DFT results

| crystal | system | functional | result |
|---|---|---|---|
| the reactant complex of the gas-phase ligand exchange Nb(CH3)3Cl2 + AlCl3 → Nb(CH3)2Cl3 + Al(CH3)Cl2 | singlet | ωB97X-D3(BJ) | distance between the Nb and C atoms whose bond is broken in the reaction 2.12 angstrom; niobium-carbon bond order from Mayer analysis for the bond that the reaction breaks 1.18; distance between the Al and Cl atoms whose bond is broken in the reaction 2.18 angstrom; aluminum-chlorine bond order from Mayer analysis for the bond that the reaction breaks 0.85; separation of the niobium and chlorine atoms between which the reaction forms a bond 2.79 angstrom; Mayer bond order of the Nb–Cl bond formed in the reaction 0.41 |
| gaseous NbPhCl4 | - | PBE0-D3(BJ) | distance from the central Nb to the ligand C atom 2.110 angstrom; shortest Nb-Cl bond in the coordination sphere of the central atom 2.272 angstrom; longest Nb–Cl distance from central atom to ligand 2.314 angstrom; intrinsic atomic orbital (IAO) charge of the central Nb atom 1.30 e; Q$_{Bader}$ of the central Nb 2.35 e |